* GaN, Ga interstitial, overall spin moment 1 μB when the defect charge is +2, 0 μB when it is +1: DD-r²SCAN + one-dimensional multiphonon theory with HSE06 coupling (remark: one vibration describes it poorly; near or past the s-wave limit, so it only shows fast capture; such values missed their lab check badly, and real capture can be far faster) direct multiphonon electron capture cross-section at 300 K, charge state +2 1.4e-13 cm²
* baddeleyite-type HfO$_2$, W at the Hf position, overall spin moment 1 μB when the defect charge is +1, 2 μB when it is 0: HSE06 + one-dimensional multiphonon theory (remark: other routes probably dominate; such values missed their lab check badly, and real capture can be far faster) direct multiphonon electron capture cross-section at 300 K, charge state +1 3e-18 cm², direct multiphonon electron capture cross-section at 150 K, charge state +1 1.8e-18 cm², direct multiphonon electron capture cross-section at 450 K, charge state +1 7.7e-18 cm², nonradiative electron capture coefficient at 300 K, direct multiphonon emission, for a center initially in charge state +1 2.8e-11 cm³/s, activation energy of the electron capture cross-section near 300 K, charge state +1 0.05 eV